When SbPO4 (Cmcm) is calculated with r²SCAN + spin-orbit coupling, the band gap Eg including spin-orbit coupling (r2SCAN) is 4.17 eV.
We ran r²SCAN + spin-orbit coupling on francium sodium fluoride (FrNaF2) (P4/nmm) and found that its band gap Eg including spin-orbit coupling (r2SCAN) is 5.62 eV.
We ran r²SCAN + spin-orbit coupling on Ba3W2O9 (R-3m) and found that its band gap Eg including spin-orbit coupling (r2SCAN) is 3.09 eV.
We ran r²SCAN + spin-orbit coupling on rubidium potassium strontium chloride (RbKSrCl4) (I4mm) and found that its band gap Eg including spin-orbit coupling (r2SCAN) is 5.29 eV.
When palladium titanium oxide (PdTiO4) (I4_1md) is calculated with r²SCAN + spin-orbit coupling, the band gap Eg including spin-orbit coupling (r2SCAN) is 0.84 eV.
When RbNbH2Cl8 (P-1) is calculated with r²SCAN + spin-orbit coupling, the band gap Eg including spin-orbit coupling (r2SCAN) is 2.56 eV.
We ran r²SCAN + spin-orbit coupling on NaZnSiO3(OH) (P2_12_12_1) and found that its band gap Eg including spin-orbit coupling (r2SCAN) is 4.10 eV.
We ran r²SCAN + spin-orbit coupling on RbSbBrF3 (P-1) and found that its band gap Eg including spin-orbit coupling (r2SCAN) is 4.11 eV.
When rubidium sodium rhenium hydride (RbNaReH9) (Pnma) is calculated with r²SCAN + spin-orbit coupling, the band gap Eg including spin-orbit coupling (r2SCAN) is 5.67 eV.
We ran r²SCAN + spin-orbit coupling on thallium strontium protactinium sulfide (Tl3Sr2PaS6) (C2/m) and found that its band gap Eg including spin-orbit coupling (r2SCAN) is 1.70 eV.
When thallium tin sulfide (Tl4SnS4) (P2_1/c) is calculated with r²SCAN + spin-orbit coupling, the band gap Eg including spin-orbit coupling (r2SCAN) is 1.68 eV. When it is measured, the band gap is 1.31 eV.
We ran r²SCAN + spin-orbit coupling on copper indium titanium telluride (Cu3InTiTe4) (P2_1/m) and found that its band gap Eg including spin-orbit coupling (r2SCAN) is 0.53 eV.
We ran r²SCAN + spin-orbit coupling on strontium bismuth oxide (SrBiO3) (R3) and found that its band gap Eg including spin-orbit coupling (r2SCAN) is 2.11 eV.
When Ba2SnSe3F2 (Pnma) is calculated with r²SCAN + spin-orbit coupling, the band gap Eg including spin-orbit coupling (r2SCAN) is 2.09 eV. In experiments on Ba2SnSe3F2 (orthorhombic), the band gap is 2.49 eV.
When C10H9NO (P2_1) is calculated with r²SCAN + spin-orbit coupling, the band gap Eg including spin-orbit coupling (r2SCAN) is 3.37 eV.
We ran r²SCAN + spin-orbit coupling on cubic perovskite potassium cadmium fluoride and found that its band gap Eg including spin-orbit coupling (r2SCAN) is 3.83 eV.
We ran r²SCAN + spin-orbit coupling on C6H5O2N (P-1) and found that its band gap Eg including spin-orbit coupling (r2SCAN) is 3.51 eV.
When K6Br2Cl3F (C2/m) is calculated with r²SCAN + spin-orbit coupling, the band gap Eg including spin-orbit coupling (r2SCAN) is 5.21 eV.
We ran r²SCAN + spin-orbit coupling on rubidium palladium iodide (Rb2PdI4) (P4/mmm) and found that its band gap Eg including spin-orbit coupling (r2SCAN) is 1.02 eV.
When Tl4PoSe4 (C2/m) is calculated with r²SCAN + spin-orbit coupling, the band gap Eg including spin-orbit coupling (r2SCAN) is 0.00 eV.
We ran r²SCAN + spin-orbit coupling on BaGe2O5 (Cmce) and found that its band gap Eg including spin-orbit coupling (r2SCAN) is 2.77 eV.
When yttrium rhenium oxide (Y2ReO5) (I4/m) is calculated with r²SCAN + spin-orbit coupling, the band gap Eg including spin-orbit coupling (r2SCAN) is 1.18 eV.
We ran r²SCAN + spin-orbit coupling on K4Mg3H10 (I4/mmm) and found that its band gap Eg including spin-orbit coupling (r2SCAN) is 3.73 eV.
We ran r²SCAN + spin-orbit coupling on Li3HF2 (P3m1) and found that its band gap Eg including spin-orbit coupling (r2SCAN) is 5.28 eV.
We ran r²SCAN + spin-orbit coupling on sodium protactinium fluoride (NaPaF6) (Fm-3m) and found that its band gap Eg including spin-orbit coupling (r2SCAN) is 4.73 eV.
When La4N2Se2S (C2/m) is calculated with r²SCAN + spin-orbit coupling, the band gap Eg including spin-orbit coupling (r2SCAN) is 1.17 eV.
We ran r²SCAN + spin-orbit coupling on Cs3In3(PO4)4 (C2/c) and found that its band gap Eg including spin-orbit coupling (r2SCAN) is 4.04 eV.
We ran r²SCAN + spin-orbit coupling on Pb4LuSb3O13 (R3m) and found that its band gap Eg including spin-orbit coupling (r2SCAN) is 1.63 eV.
We ran r²SCAN + spin-orbit coupling on Li2NiH6 (Fm-3m) and found that its band gap Eg including spin-orbit coupling (r2SCAN) is 2.67 eV.
When Ba2SeS (R-3m) is calculated with r²SCAN + spin-orbit coupling, the band gap Eg including spin-orbit coupling (r2SCAN) is 2.31 eV.
When CuAl3P2Se2 (P-4m2) is calculated with r²SCAN + spin-orbit coupling, the band gap Eg including spin-orbit coupling (r2SCAN) is 1.19 eV.
We ran r²SCAN + spin-orbit coupling on AgBi2O3F (P21/m) and found that its band gap Eg including spin-orbit coupling (r2SCAN) is 1.55 eV.